Simulation summary

DFT-r2SCAN gives an In atom (bonded to 5 O; 3.52 Å from the defect) at an O vacancy holding one H (charge -1; as H on metal; the missing O was bonded to 3 In and 1 Zn; nearest metals Zn at 1.7 Å, In at 1.9 Å, In at 2.0 Å, In at 2.4 Å and Ga at 3.7 Å) in amorphous multicomponent oxide with In, Ga and Zn cations in a mole ratio of 2:1:1 (remark: not checked against measurements; a learned potential made the glass; it may ionize in a larger cell; metals trap two of the electrons, and in HSE06 such forms are almost never as stable as charge +1; without the cell's charged background, about 0.2 eV higher per unit of positive charge; with the core hole its sign may differ) an initial-state chemical shift of the In 1s binding energy from its mean in the defect-free film of 0.43 eV and an initial-state In 1s core-level shift (CLS) from the same atom's binding energy in the pristine structure of -0.12 eV. ωB97X-D3(BJ) gives the transition state of the gas-phase protolysis Pt(acac)2 + CH3CH(CH3)OH → Pt(CH3CH(CH3)O)(acac) + Hacac (singlet path; Hacac: acetylacetone (enol), acac: acetylacetonate) a H···O separation in the nascent bond of 1.11 angstrom and a H–O Mayer bond order (forming bond) of 0.60. r2SCAN + T-matrix and Boltzmann transport gives Cl on P's site in zinc-blende InP (space group F-43m) (neutral, Cl relaxed off the site, like an interstitial beside a vacancy, 1e20 defects/cm³) (remark: this method missed its lab check; rough, as an atom is too loosely held to be harmonic) a lattice thermal conductivity at room temperature with defect scattering from the mass difference only of 63.9 W/m·K and a phonon thermal conductivity at room temperature with defect-induced force-constant changes but no mass difference of 13.6 W/m·K. rev-vdW-DF2 gives MoCl4 adsorbed on Mo(321) precovered with 7.2 CO per nm² (1.11 nm² cell) (remark: the layer rearranges into a higher form than its reference, and a lower one may exist) a shortest Mo(adsorbate)–Mo(surface) bond length of 2.50 angstrom, a shortest Cl–Mo bond length between adsorbate and surface of 2.48 angstrom and a longest intra-adsorbate Mo-Cl bond length of 2.44 angstrom. rev-vdW-DF2 predicts that solid Ga(C14H23N2O2)(Me)2 (C14H23N2O2 has SMILES CC(C1=NC(C(C)C)CO1)=C1[N-]C(C(C)C)CO1) (molecular crystal in P212121, 8 formula units in the primitive cell, hypothetical structure modelled on the Al analogue) (remark: this method missed its lab check on differences between like compounds; this functional's sublimation energies depend on the pseudopotentials) has an energy of sublimation in the static-lattice approximation of 118.2 kJ mol⁻¹, a Δ_subH at 298 K (approximated by static Δ_subE − 2RT) of 113.2 kJ mol⁻¹, a negative of the intermolecular lattice energy of 121.9 kJ mol⁻¹ and a molecular relaxation energy (gas-phase minimum minus isolated molecule at its crystal geometry) of -3.7 kJ mol⁻¹. optB86b-vdW on r2SCAN geometries predicts that a rhodium dopant on a molybdenum site in MoP (space group P-6m2, #187) (Δμ_i ≤ 0 and vacancy E_f ≥ 0 as the only bounds on the rich limits, no limits from other compounds) (remark: not checked against measurements) has a Rh impurity formation energy in the Mo-rich limit, referenced to bulk Rh of 1.15 eV and a Rh impurity formation energy in the P-rich limit, referenced to bulk Rh of -0.22 eV. HSE06 on r2SCAN geometries gives an O atom (bonded to 1 In and 2 Ga at 1.85 to 2.35 Å) in amorphous In-Ga-Zn oxide (In:Ga:Zn = 1:2:1) (defect-free, quenched sample 5) (remark: such values missed their lab check; a learned potential made the glass) a ¹⁷O quadrupolar coupling constant C_Q of 6.18 MHz. ωB97M-V//ωB97X-D3(BJ) predicts that the exchange reaction GeCl₄(g) + Ga(CH₃)₃(g) → GeCl₃CH₃(g) + Ga(CH₃)₂Cl(g) has a κ_Eckart (highest TS, 100 °C) of 1, a κ_Eckart (highest TS, 200 °C) of 1, a κ_Eckart (highest TS, 300 °C) of 1 and a κ_Eckart (highest TS, 400 °C) of 1. dielectric-dependent r2SCAN hybrid on r2SCAN geometries predicts that H interstitial at the Ga-core 90° Shockley partial dislocation in GaSb (space group F-43m, #216) (Burgers vector 1/6⟨112⟩, line along ⟨110⟩, glide plane (111), core structure: glide set, with the double-period reconstruction, one defect per 17.3 Å of line) (remark: the same calculation in r2SCAN missed its lab check in Si; includes the potential of a charged line, which depends on the cell; an electronic state is unsure) has an E_b to the dislocation (q = +1, E_b > 0 attractive) of 1.32 eV. RPBE//rev-vdW-DF2 predicts that NH₃* → NH₂* + H* on EtCp-precovered Ru(10-15) (1.8 EtCp/nm²) (simulation cell of 1.69 nm² in the surface plane) has an activation barrier relative to the adsorbed reactant of 0.95 eV and a reverse activation energy relative to the separately adsorbed products of 1.75 eV. transition-state theory on r2SCAN+rVV10 predicts that one Ne atom in amorphous ZrSiO4 (at one cell's bottleneck, in a ring of 3 Zr, 2 Si and 5 O atoms, centred 1.99 Å from the nearest atom of the undisturbed glass, closest contact Ne to O 2.25 Å) (remark: not checked against measurements; a learned potential made the glass; uncertain by an order of magnitude or more; a real film may be far more permeable) has a base-10 logarithm of the gas permeability of that cell in mol/(m·s·Pa) at 25 °C in the dilute limit of -40.9, a base-10 logarithm of the gas permeability of that cell in mol/(m·s·Pa) at 200 °C in the dilute limit of -30.9, a base-10 logarithm of the gas permeability of that cell in mol/(m·s·Pa) at 400 °C in the dilute limit of -25.8 and a base-10 logarithm of the gas permeability of that cell in mol/(m·s·Pa) at 900 °C in the dilute limit of -20.6. HSE06 on r2SCAN geometries gives an O atom (bonded to 1 In and 3 Zn; 3.89 Å from the defect) at an O vacancy (charge +2; the missing O was bonded to 2 In and 1 Zn; nearest metals In at 2.1 Å, Zn at 2.2 Å, In at 2.3 Å, Zn at 2.6 Å and Zn at 3.2 Å) in amorphous In-Zn oxide (In:Zn = 1:2) (remark: such values missed their lab check; a learned potential made the glass) a ¹⁷O quadrupolar coupling constant C_Q of 3.21 MHz. PBEsol on rescaled r2SCAN geometries gives chlorine diffusing interstitially in WSi₂ (space group I4/mmm, #139) (remark: not checked against measurements) a classical (001) in-plane migration barrier (no ZPE) of 1.74 eV and an energy barrier to diffusion parallel to the (001) plane with zero-point vibrational energy from r2SCAN of 1.72 eV. r2SCAN+rVV10 gives a surface O atom (bonded to N of the adsorbate; 2.0 Å above the adsorbate-free surface's top heavy atom) beside reacted NF3 (split into NO (with O from the slab, with no bond to the surface) and 3 × F (on Ga)) on bare β-Ga₂O₃ (010) surface (adsorbed at a surface density of 0.73 × 10¹⁴ per cm²) (remark: the surface is metastable, as it has a lower form; other products may be lower) an O–N bond length to the adsorbate of 1.12 angstrom. RPBE on rescaled r2SCAN geometries (VASP) gives Pt replacing Au at the coherent twin interface with (111) twin plane in Au (space group Fm-3m, #225) (with respect to the same site in the bulk) (remark: not checked against measurements) a site energy at 0.0 Å from the fault center (hexagonal stacking) of 0.032 eV and a site energy ΔE in a cubic (ABC) stacking environment, 2.4 Å from the central plane of the planar defect of 0.020 eV. r2SCAN ΔSCF on r2SCAN+rVV10 geometries predicts that a Si atom (bonded to 3 H, and to O of the surface) of intact adsorbed SiH4 on hydroxylated (0001) surface of wurtzite ZnO with 5.6 bridging OH groups per nm² (adsorbed at a surface density of 0.92 × 10¹⁴ per cm²) (remark: not checked against measurements; the slab has an unscreened polarization field; at best metastable, as a reacted form is lower; a bond of the surface opens) has a Si 2p3/2 core-level shift with respect to Si bound to 4 H atoms in gaseous SiH₄ of -2.85 eV, a ΔBE_initial(Si 2p3/2) vs. Si bonded to 4 H in SiH₄(g) of -0.84 eV and a final-state contribution to the Si 2p3/2 core-level shift relative to Si bonded to 4 H in gas-phase SiH₄ of -2.01 eV.